Simulation summary

m-HfO2 (001) slab in vacuum (P21/c, 4 cation layers), per face and per 26 Å² cell: 2 O exchanged, each for 2 F by r²SCAN+rVV10 (remark: not checked against measurements; the k-mesh can miss a band edge) -> ionisation energy (mean of both faces) 9.69 eV, electron affinity (mean of both faces) 4.85 eV, computed band gap (counting any surface states) 4.83 eV